First-principles data

transition-state theory on rev-vdW-DF2//r2SCAN+rVV10 gives the reaction C2H5O* → C2H4 + O* + H* at a full inhibitor layer of ethanol (bound by EtOH + OH* → C2H5O* + H2O; 4.7 per nm²) on amorphous Ta2O5 with 4.7 OH per nm² (1.27 nm² cell) (remark: r2SCAN+rVV10 missed its lab check on layers' densities and losses; one patch of a glass that a learned potential made; the loss may only thin the layer; the slab has a lower form) a log10 of the site-normalised net rate (s⁻¹) at 150 °C, parallel reactions not considered of -8.9, a log10 of the site-normalised net rate (s⁻¹) at 250 °C, parallel reactions not considered of -4.8, a log10 of the site-normalised net rate (s⁻¹) at 350 °C, parallel reactions not considered of -2.0 and a log10 of the site-normalised net rate (s⁻¹) at 450 °C, parallel reactions not considered of 0.1.